First-principles data

Calculations on Ge3N4 [P31c, trigonal] (+1% biaxial strain parallel to (0001)) with HSE06@PBE yield a calculated band gap of 3.73 eV.